Calculated properties

## Mo((CH₃)₃CN)2(N(CH₃)₂)2* → Mo((CH₃)₃CN)2(N(CH₃)₂)* + N(CH₃)₂* step on Mo(321) with a preadsorbed NH layer of 9.0 nm⁻², 1.67 nm² cell
RPBE//rev-vdW-DF2 results
remark: the layer rearranges into a higher form than its reference, and a lower one may exist; the search may have missed a lower arrangement of the layer; any barrier to entering the layer is left out
transition-state energy referenced to the vapour-phase reactant: 1.33 eV

## reaction Ir(MeCp)(cod)* → Ir(cyclo[C(CH2)CHCHCHCH])(cod)* + H* on Ir(211) precovered with 5.5 H per nm², 1.82 nm² cell, cod: 1,5-cyclooctadiene
rev-vdW-DF2 results
remark: this method missed its lab check on clean surfaces' barriers; the barrier may be far too high, as the path may not begin at the reactant's lowest pose; any barrier to entering the layer is left out
transition-state energy referenced to the vapour-phase reactant: -2.31 eV

## reaction Ru(CH2CHCHCH2)(PhEt)* → Ru(CH2CHCHCH)(PhEt)* + H* on Ru(0001) precovered with 5.0 O per nm², 1.59 nm² cell, PhEt: ethylbenzene
optB88-vdW//rev-vdW-DF2 results
remark: the same calculation in rev-vdW-DF2 missed its lab check on clean surfaces' barriers
transition-state energy referenced to the vapour-phase reactant: -1.82 eV
transition-state energy relative to that on the clean surface, both referenced to the gas phase: 1.04 eV

## Rh(acac)(CO)₂(a) → Rh(acac)(CO)(a) + CO(a) over Rh(111) carrying a preadsorbed Al layer of 11.4 per nm², 1.57 nm² cell, acac: acetylacetonate
RPBE//rev-vdW-DF2 results
remark: the layer has a lower arrangement that the search missed; the surface itself rearranges; the search may have missed a lower arrangement of the layer
transition-state energy referenced to the vapour-phase reactant: -1.48 eV